[SOGGA11] MgCdHg2Se4 (space group I-42m, No. 121): hole eff. mass (directional harmonic avg.) = 0.336 m₀
[HISS] Cd2AsCl (space group I-42d, No. 122) (remark: doubtful): hole eff. mass (directional harmonic avg.) = 2.283 m₀
[r2SCAN+rVV10] GaTaO4 (space group C2/m, No. 12): hole eff. mass (directional harmonic avg.) = 2.586 m₀
[HISS] CsRbGeBr2Cl2 (space group I4mm, No. 107): hole eff. mass (directional harmonic avg.) = 0.182 m₀, frequency of the highest optical mode at Γ in the computed cell = 217.6 1/cm
[DFT-r2SCAN] Zn2Cd2STe3 (space group C2, No. 5): hole eff. mass (directional harmonic avg.) = 0.249 m₀, frequency of the highest optical mode at Γ in the computed cell = 281.4 1/cm, mixing energy relative to Zn4STe3 and Cd4STe3 in the I-42m structure = 3.721 meV/atom
[WC] CsAg2I3 (space group Immm): hole eff. mass (directional harmonic avg.) = 0.543 m₀
[DFT-r2SCAN] Ba4As2ClBr (space group P2/m, No. 10) (remark: doubtful): hole eff. mass (directional harmonic avg.) = 1.424 m₀
[AK13] Li2AcBSe4 (space group I-42m): hole eff. mass (directional harmonic avg.) = 0.796 m₀
[DFT (LDA)] MgZn5Te2Se4 (space group Cm, No. 8): hole eff. mass (directional harmonic avg.) = 0.276 m₀
[DFT-PBEsol] Mg2LaTaO6 (space group P21/c) (remark: doubtful): hole eff. mass (directional harmonic avg.) = 0.970 m₀
[rVV10] Mo3S5Te (space group Cm, No. 8): hole eff. mass (directional harmonic avg.) = 0.890 m₀
[r2SCAN+D3(BJ)] Zn2Al2S2Se3 (space group P-3m1, No. 164): hole eff. mass (directional harmonic avg.) = 0.536 m₀